Zn₂Sc₂Ge₃ (space group #12); r2SCAN; average volume per atom 18.4 Å^3/atom
Al₃Fe₆Cr (space group #11); r2SCAN; average volume per atom 12.5 Å^3/atom
Zr₃CrIn₃S₈ (space group #11); r2SCAN; average volume per atom 23.9 Å^3/atom
TaPb₂Tl₃S₆ (space group #12); r2SCAN+rVV10; average volume per atom 25.5 Å^3/atom